Relaxed structures from a DFT study of Hf(NMe2)4 adsorbed on Ge(111), with one H on each top Ge atom

They can include metastable forms and reference structures, such as a clean host or a free molecule. Learned potentials proposed many of the starting structures, and made any amorphous part.

A slab (C8Ge54H42HfN4), relaxed in r2SCAN+rVV10 with the first 27 atoms held:
109
Lattice="11.9997 0 0 -5.9999 10.3921 0 0 0 34" pbc="T T F"
H 0 0 5
H 4 0 5
H 8 0 5
H -2 3.464 5
H 2 3.464 5
H 6 3.464 5
H -4 6.928 5
H 0 6.928 5
H 4 6.928 5
Ge 0 0 6.541
Ge 4 0 6.541
Ge 8 0 6.541
Ge -2 3.464 6.541
Ge 2 3.464 6.541
Ge 6 3.464 6.541
Ge -4 6.928 6.541
Ge 0 6.928 6.541
Ge 4 6.928 6.541
Ge 0 2.309 7.358
Ge 4 2.309 7.358
Ge 8 2.309 7.358
Ge -2 5.773 7.358
Ge 2 5.773 7.358
Ge 6 5.773 7.358
Ge -4 9.237 7.358
Ge 0 9.237 7.358
Ge 4 9.237 7.358
Ge 0.008 2.307 9.798
Ge 3.996 2.304 9.79
Ge 8.009 2.317 9.789
Ge -1.997 5.77 9.797
Ge 2.003 5.774 9.797
Ge 6.004 5.77 9.794
Ge -3.993 9.237 9.795
Ge 0.01 9.227 9.791
Ge 4.001 9.237 9.794
Ge 2.004 1.148 10.632
Ge 6.009 1.152 10.567
Ge 10.005 1.155 10.606
Ge 0.006 4.616 10.617
Ge 4.004 4.612 10.603
Ge 8.004 4.62 10.628
Ge -1.991 8.079 10.611
Ge 2.011 8.078 10.632
Ge 6.005 8.081 10.598
Ge 6.015 1.151 12.985
Ge 10.005 1.157 13.043
Ge 4.006 4.606 13.039
Ge 6.006 8.081 13.029
Ge 2.004 1.139 13.085
Ge 0.009 4.614 13.06
Ge 8.003 4.626 13.078
Ge -1.984 8.08 13.05
Ge 2.023 8.076 13.083
Ge 4.043 0.001 13.812
Ge 7.998 0.013 13.817
Ge 6.001 3.437 13.81
Ge -1.991 3.46 13.843
Ge 2.011 3.457 13.843
Ge -3.994 6.948 13.836
Ge 0.013 6.922 13.846
Ge 4.035 6.905 13.837
Ge 5.986 10.376 13.842
H 4.161 0.022 15.346
H 5.965 3.353 15.347
H 7.946 0.082 15.355
H -1.978 3.445 15.387
H 2.021 3.475 15.388
H -0.001 6.917 15.391
H 4.124 6.871 15.374
H -4.028 7.013 15.376
H 5.924 10.33 15.381
H 1.951 0.406 16.34
H 7.645 4.961 16.402
H 2.807 8.407 16.423
H -3.51 9.141 16.635
H 3.929 9.681 16.925
H 6.006 5.102 17.05
C -3.87 10.049 17.127
C 7.064 5.153 17.318
H -2.586 6.494 17.287
C 3.366 8.814 17.28
H 3.087 6.109 17.439
H 0.091 1.321 17.695
H 2.945 0.05 17.757
N 4.255 7.832 17.849
N 7.382 6.439 17.889
N -5.068 9.782 17.884
H 7.282 4.328 18.013
H 2.616 9.163 18.008
C -3.207 6.57 18.193
C 3.552 6.641 18.283
C 0.388 0.598 18.471
Hf 6.185 7.977 18.465
H -2.992 7.545 18.649
H 4.238 5.939 18.774
H -2.863 5.796 18.895
H 2.756 6.875 19.006
H 11.496 0.377 19.068
H 1.111 1.1 19.131
N 6.045 7.961 20.504
H 4.206 8.978 20.507
H 7.823 6.909 20.884
C 4.95 8.593 21.209
C 7.008 7.398 21.423
H 5.291 9.434 21.833
H 4.436 7.884 21.876
H 6.548 6.644 22.081
H -4.548 8.167 22.075

A slab (C8Ge54H42HfN4), relaxed in r2SCAN+rVV10 with the first 27 atoms held:
109
Lattice="11.9997 0 0 -5.9999 10.3921 0 0 0 34" pbc="T T F"
H 0 0 5
H 4 0 5
H 8 0 5
H -2 3.464 5
H 2 3.464 5
H 6 3.464 5
H -4 6.928 5
H 0 6.928 5
H 4 6.928 5
Ge 0 0 6.541
Ge 4 0 6.541
Ge 8 0 6.541
Ge -2 3.464 6.541
Ge 2 3.464 6.541
Ge 6 3.464 6.541
Ge -4 6.928 6.541
Ge 0 6.928 6.541
Ge 4 6.928 6.541
Ge 0 2.309 7.358
Ge 4 2.309 7.358
Ge 8 2.309 7.358
Ge -2 5.773 7.358
Ge 2 5.773 7.358
Ge 6 5.773 7.358
Ge -4 9.237 7.358
Ge 0 9.237 7.358
Ge 4 9.237 7.358
Ge 0.003 2.313 9.796
Ge 3.996 2.305 9.791
Ge 8.002 2.308 9.791
Ge -1.995 5.777 9.792
Ge 2.001 5.772 9.799
Ge 5.998 5.771 9.794
Ge -3.998 9.236 9.799
Ge 0.006 9.232 9.795
Ge 4.006 9.23 9.792
Ge 10.006 1.147 10.594
Ge 2 1.152 10.621
Ge 5.998 1.152 10.595
Ge -0.001 4.621 10.622
Ge 4.002 4.61 10.612
Ge 8.006 4.62 10.595
Ge -1.994 8.083 10.619
Ge 2.01 8.081 10.62
Ge 6.005 8.077 10.621
Ge 10.004 1.146 13.025
Ge 6 1.153 13.028
Ge 8.008 4.619 13.026
Ge 1.997 1.155 13.067
Ge -0.004 4.626 13.067
Ge 4.002 4.604 13.051
Ge -1.987 8.084 13.063
Ge 2.019 8.081 13.064
Ge 6.005 8.07 13.066
Ge 4.007 0.005 13.838
Ge 8 0.012 13.815
Ge 9.993 3.446 13.813
Ge 1.993 3.468 13.843
Ge 6.021 3.458 13.811
Ge -3.985 6.919 13.837
Ge 4.011 6.901 13.847
Ge 5.996 10.384 13.838
Ge 0.02 6.939 13.851
H 6.089 3.446 15.349
H 4.028 0.008 15.382
H 11.981 0.004 15.382
H 7.98 0.087 15.352
H 9.935 3.38 15.35
H 1.967 3.516 15.384
H 4.001 6.821 15.385
H 8.015 6.897 15.381
H 0.075 6.966 15.391
H 3.91 2.882 16.441
H -1.315 5.472 16.385
H 3.322 8.749 16.377
H -0.148 4.188 16.715
H 1.658 8.401 16.868
H 4.599 4.389 17.057
C -0.75 4.97 17.186
C 2.684 8.487 17.235
C 4.041 3.495 17.346
H 1.72 2.101 17.377
H 5.18 7.444 17.445
H -1.168 7.585 17.672
H -1.493 4.484 17.839
N 2.772 3.858 17.929
N 0.087 5.899 17.905
N 3.108 7.256 17.854
H 2.732 9.339 17.933
H 4.661 2.91 18.042
C 1.971 2.699 18.268
C 4.488 7.314 18.293
Hf 2.024 5.659 18.493
C -0.683 6.992 18.463
H 1.021 2.999 18.73
H 4.774 6.391 18.811
H 2.486 2.035 18.978
H -0.042 7.672 19.034
H 4.661 8.148 18.991
H -1.474 6.637 19.141
N 2.103 5.784 20.532
H 2.087 7.885 20.518
H 2.176 3.722 20.927
C 2.066 7.053 21.227
C 2.134 4.675 21.459
H 1.16 7.16 21.845
H 2.93 7.172 21.899
H 1.245 4.657 22.109
H 3.014 4.723 22.119

A slab (C8Ge54H42HfN4), relaxed in r2SCAN+rVV10 with the first 27 atoms held:
109
Lattice="11.9997 0 0 -5.9999 10.3921 0 0 0 34" pbc="T T F"
H 0 0 5
H 4 0 5
H 8 0 5
H -2 3.464 5
H 2 3.464 5
H 6 3.464 5
H -4 6.928 5
H 0 6.928 5
H 4 6.928 5
Ge 0 0 6.541
Ge 4 0 6.541
Ge 8 0 6.541
Ge -2 3.464 6.541
Ge 2 3.464 6.541
Ge 6 3.464 6.541
Ge -4 6.928 6.541
Ge 0 6.928 6.541
Ge 4 6.928 6.541
Ge 0 2.309 7.358
Ge 4 2.309 7.358
Ge 8 2.309 7.358
Ge -2 5.773 7.358
Ge 2 5.773 7.358
Ge 6 5.773 7.358
Ge -4 9.237 7.358
Ge 0 9.237 7.358
Ge 4 9.237 7.358
Ge 0.005 2.305 9.794
Ge 4.007 2.303 9.791
Ge 8.002 2.307 9.799
Ge -2.004 5.771 9.792
Ge 2.002 5.771 9.791
Ge 6.003 5.777 9.795
Ge -3.998 9.235 9.799
Ge -0.003 9.234 9.796
Ge 4.005 9.241 9.792
Ge 6.005 1.148 10.621
Ge 2.01 1.154 10.613
Ge 10.005 1.155 10.62
Ge -0.002 4.616 10.594
Ge 4.006 4.612 10.595
Ge 8 4.615 10.619
Ge -1.999 8.073 10.622
Ge 2.006 8.085 10.594
Ge 5.999 8.085 10.62
Ge 0.001 4.617 13.026
Ge 4.005 4.611 13.027
Ge 2.01 8.082 13.026
Ge 6.004 1.141 13.067
Ge 2.016 1.154 13.053
Ge 10.012 1.156 13.064
Ge 7.996 4.618 13.063
Ge -2 8.064 13.066
Ge 5.997 8.09 13.064
Ge 0.022 0.011 13.846
Ge -1.993 3.469 13.836
Ge 2.001 3.474 13.81
Ge 5.997 3.456 13.837
Ge 0.026 6.919 13.814
Ge 3.995 6.911 13.815
Ge 7.986 6.926 13.85
Ge -1.995 10.37 13.843
Ge 2.014 10.381 13.838
H 1.979 3.538 15.348
H 0.095 0.041 15.384
H -1.972 3.476 15.38
H 5.986 3.469 15.381
H 0.112 6.897 15.351
H 3.945 6.852 15.352
H 7.935 6.954 15.389
H -2.018 10.318 15.383
H 2.015 10.359 15.382
H 3.56 1.926 16.425
H -2.083 6.498 16.388
H 4.759 8.886 16.378
H -1.55 8.151 16.715
H 5.887 7.613 16.867
H 1.908 1.776 17.035
C -1.928 7.24 17.187
C 5.304 8.46 17.236
C 2.96 1.738 17.329
H 5.322 0.41 17.374
H 10.966 0.751 17.461
H 8.012 5.576 17.68
H -1.136 6.839 17.841
N 3.274 0.46 17.919
N -3.15 7.504 17.907
H 4.541 8.078 17.934
N 6.163 9.438 17.855
H 3.154 2.571 18.021
C 11.428 0.212 18.303
C 4.677 0.341 18.263
C 8.286 6.294 18.469
Hf -3.91 9.305 18.489
H -1.116 9.764 18.737
H 0.09 0.918 18.82
H 4.996 1.125 18.966
H 7.377 6.513 19.039
H 4.624 10.336 19.006
H -3.012 5.787 19.148
H 6.164 8.206 20.517
N -4.062 9.335 20.527
H 3.635 0.116 20.918
C 6.878 8.638 21.224
C -3.151 9.97 21.452
H 7.263 7.821 21.853
H 6.314 9.316 21.884
H 2.331 0.305 22.096
H -2.664 9.24 22.118
